Simulation summary

With RPBE ΔSCF on r²SCAN+rVV10 geometries, we obtain for a surface Pt atom (bonded to 9 Pt, and to N of the adsorbate; 0.1 Å above the adsorbate-free surface's top heavy atom) beside intact adsorbed NH3 on clean Pt(111) (adsorbed at an areal density of 0.94/nm²) an E_B(Pt 4f7/2) (E_F = 0, calibrated to one experimental line) of 71.36 eV and a Pt 4f7/2 BE shift from the substrate signal of 0.30 eV.